Calculated properties

bare (100) face of TiN, MoCl5 adsorbed on a full inhibitor layer of 2,2,6,6-tetramethyl-3,5-heptanedione (enol) (bound by Hthd → C11H19O2* + ½ H2; 1.7 per nm²), less one molecule per cell,, in-plane cell area 1.78 nm² | transition-state theory on r2SCAN+rVV10 (remark: not checked against measurements; its electronic state is in doubt; with estimated vibrations) | Arrhenius activation energy of molecular desorption at 400 °C 6.62 eV | log₁₀ of the Arrhenius prefactor for desorption of the intact molecule, in s⁻¹, at 400 °C 19.3 | log10(k$_{des}$/s⁻¹) for molecular desorption at 250 °C -44.5 | log10(k$_{des}$/s⁻¹) for molecular desorption at 400 °C -30.3 | log10(k$_{des}$/s⁻¹) for molecular desorption at 550 °C -21.3